DFT results

formula	space group	functional	result
orthorhombic Si2Sb2O	#36	GGA-PBEsol	mass density 4.503 g/cm3; average nearest-neighbor distance 2.045 Å; lattice constant a 11.14 Å; b-axis length 6.530 Å; length of lattice vector c 6.399 Å; average Sb-site bond length (3 nearest neighbors) 2.608 Å
MgPb3O4	I4mm	rev-vdW-DF2	mass density 7.565 g/cm3; average nearest-neighbor distance 2.135 Å; lattice constant a 5.693 Å; length of lattice vector c 9.616 Å; average Pb-site bond length (4 nearest neighbors) 2.343 Å